| formula | symmetry | method | centre of the most intense infrared absorption band [cm-1] | intensity of the strongest IR band [km/mol] | total integrated IR intensity [km/mol] | highest polar longitudinal optical phonon frequency [cm-1] |
|---|---|---|---|---|---|---|
| Sr2YInS5 | Cmc21 | r²SCAN | 192 | 660 | 3860 | 370 |
| trigonal Tm₂O₂(CN₂) | P3̄m1 | r²SCAN | 2145 | 3364 | 7015 | 2240 |
| monoclinic SnI₂O₆F₂ | P2₁ | r2SCAN+rVV10 and r2SCAN | 719 | 1751 | 6670 | 858 |
| inverse spinel NiFe₂O₄ | Imma | r2SCAN+U and HSE06 | 543 | 920 | 5519 | 707 |
| tetragonal Ba₂YFe₃O₈ | P4/mmm | r2SCAN+U and HSE06 | 294 | 4455 | 12985 | 690 |
| m-GaTe | - | r2SCAN+rVV10 and r2SCAN | 176 | 92.6 | 216 | 277 |
| tetragonal KMnCl₃ | P4/mbm | r2SCAN+U and HSE06 | 240 | 270 | 934 | 292 |
| monoclinic Ca₂HfTiO₆ | P2₁/c | r²SCAN | 179 | 1474 | 14652 | 744 |